Computed values

Compound & Space group & Case & Method & Remark & Result \\
\hline
C1 N2 V6 & P312 & - & PBEsol & - & bulk modulus 283 GPa \\
Ag2ZnSiS4 & Pc & -3% uniaxial strain along [001] & r2SCAN & - & lowest optical phonon at the zone centre (negative if imaginary) 33.83 cm⁻¹ \\
Cl4 F2 Ge1 Rb2 & I4/mmm & - & r2SCAN & - & density 3.077 g/cm³; mean distance to the nearest neighbour 2.384 Å; lattice constant a 6.945 Å; lattice constant c 9.473 Å; mean distance from the Rb site to its 12 nearest neighbours 3.450 Å \\
Ag1 O2 Pd1 & Pmmm & - & r2SCAN & - & volume 13.6 Å³ per atom \\
Al1 Cu1 Pt1 Ti1 & P42/mmc & - & PBEsol & - & density 9.928 g/cm³; mean distance to the nearest neighbour 2.635 Å; lattice constant a 4.124 Å; lattice constant c 6.559 Å; mean distance from the Ti site to its 12 nearest neighbours 2.728 Å \\
InGa3Te3Se & P3m1 & - & r2SCAN+D3(BJ) & - & volume 30.3 Å³ per atom \\
Al2 As3 B1 & I-4m2 & at the lattice parameters of Al2BP3 & HSE06 & - & calculated smallest direct gap 1.501 eV \\
CsLuS2O8 & P-3m1 & - & HSE06 & - & energy of formation -2.27 eV per atom \\
Al2 As4 B1 Ga1 & R3m & - & optB86b-vdW & doubtful: it includes the strain energy of another functional's geometry & energy of formation -0.17 eV per atom \\
As4 O3 Rh4 S1 & Cm & - & HSE06 & doubtful & hole mass (harmonic mean over directions) 0.622 m_e \\
C1 V1 Zr1 & P21/m & - & PBEsol & - & calculated band gap 0.00 eV \\
In2 Lu1 N5 Sc2 & Imm2 & - & PET-OMat-S (machine-learned potential) & - & shear modulus (Hill average) 105.6 GPa; Young's modulus (Hill average) 264.6 GPa; Poisson's ratio (Hill average) 0.253; longitudinal speed of sound in a polycrystal 6.526 km/s; transverse speed of sound in a polycrystal 3.753 km/s; elastic Debye temperature 534.7 K \\
O1 Se1 Si1 & I212121 & - & r2SCAN & - & mean distance from Se to its 2 nearest neighbours 2.260 Å \\
V6TaMo & P4/mmm & - & HSE06 & - & calculated band gap 0.00 eV \\
C1 N3 Nb2 V2 & Amm2 & - & optB88-vdW & doubtful: it includes the strain energy of another functional's geometry & energy of formation -1.04 eV per atom \\
Cu3 Li1 Te4 Ti1 & P-43m & ε_biax = +1.5% in the (111) plane & HSE06 & - & lowest optical phonon at the zone centre (negative if imaginary) 55.99 cm⁻¹ \\
CaSnSe2 & R-3m & - & HSE12 & - & calculated smallest direct gap 1.660 eV \\
Al1 Ga3 Mg2 O8 & R-3m & - & HSE06 & - & calculated band gap 5.38 eV \\
As4 C5 & R3c & - & r2SCAN+D3(BJ) & - & lowest optical phonon at the zone centre (negative if imaginary) 22.12 cm⁻¹ \\
FrScSe2 & R-3m & - & PBEsol & - & calculated band gap 1.17 eV \\
Al1 Cu2 Ti1 & P63/mmc & - & HISS & - & density of states within about 0.2 eV of the Fermi level 0.261 states/eV per atom \\
B1 Co2 Ga2 La1 & P4/mmm & - & r2SCAN & - & lattice constant a 4.008 Å; lattice constant c 5.649 Å; density 7.450 g/cm³; mean distance to the nearest neighbour 2.291 Å \\
Cd1 Mg2 Se3 & Cmc21 & - & PBEsol & - & calculated band gap 1.88 eV \\
Al4 B2 Hf3 & R32 & - & HSE06 & - & calculated band gap 0.00 eV \\